{"formula": "K2PaPuO6", "sg": "P4/mmm", "xc": "r2SCAN+U", "EFG Vzz (K) [×10²¹ V/m²]": 0.00}
{"formula": "Y2Sc4Si3O2", "sg": "I4/mmm", "xc": "r2SCAN", "bare Drude plasma energy [eV]": 2.07, "minimum Drude plasma frequency over polarization directions [eV]": 1.28, "lowest plasmon energy ħω_pl [eV]": 9.53, "solar absorptance of an opaque sample [%]": 56, "T_lum (film thickness 10 nm) [%]": 33, "spectral extent of optical hyperbolicity [eV]": 0.00}